Simulation summary

We ran PBEsol on Zn₄MgS₃Se₂ (space group #119) and found that its computed band gap is 1.9 eV.
We ran r2SCAN on Al₅As₃Sb₂(010) (space group #8) (6.2-Å-thick slab) and found that its computed band gap is 0.5 eV.
When Fe₂Tb₂CSi₂ (space group #12) is calculated with r2SCAN, the computed band gap is 0.0 eV.
When AgNiMg₂(110) (space group #123) (6.5-Å-thick slab) is calculated with HSE06, the computed band gap is 0.0 eV.
When the (100) surface of Sc2Mn2Ga2C (space group C2/m) (13.0 Å film) is calculated with HSE06, the computed band gap is 0.0 eV.
We ran r2SCAN on the (001) surface of Ti2VO6 (space group Pnnm) (12.4 Å film) and found that its computed band gap is 0.5 eV.
When Cd₃ZnHg₂S₂Se₄ (space group #1) is calculated with SG4, the computed band gap is 0.2 eV.
We ran HSE06 on Sn₂In₃Sr₃GeH₃ (space group #146) and found that its computed band gap is 0.9 eV.